r2SCAN+rVV10 gives a Mn dopant on a Sc site in InScTe3 (No. 9) (site fraction 1/6) an energy of substitution of 2.81 eV.
MS0 predicts that a Sn dopant on a Sb site in GaHf5Sb3 (No. 193) (site fraction 1/12) (remark: doubtful: it includes the strain energy of another functional's geometry) has an energy of substitution of 0.05 eV.